With PBEsol in Quantum ESPRESSO on r2SCAN+rVV10 geometries, we obtain for a self-supporting (101)-cut sheet of orthorhombic HfO2 (polar space group Pmn2_1, No. 31) made up of 6 layers of cations (indexed with a = 3.4 Å, b = 5.1 Å, c = 3.8 Å, no adsorbates, positive and negative faces defined by the polarization of the unrelaxed slab) (remark: not checked against measurements; the film left that phase as it relaxed, and what it became depends on the search) an excess energy per surface area (mean of both faces, relative to the crystal) of 1.250 J/m².